First-principles data

pair of neutral C and Sn atoms in vacuum, b = 0 trajectory on the lowest electronic state found, as a function of relative translational energy; scalar-relativistic LDA (remark: not checked against measurements); distance of closest approach (at 1000 eV): 0.4243 Å; distance of closest approach (at 3000 eV): 0.2709 Å
clean amorphous HfO2 surface, ligand transfer O* + SF4 → O-SF3* + F*, which hands F to a top Hf atom (originally bonded to 5 O), 1.19 nm² slab cell; r2SCAN+rVV10 (remark: not checked against measurements; one patch of a glass that a learned potential made); reaction energy (from the separated reactants to the product): -2.76 eV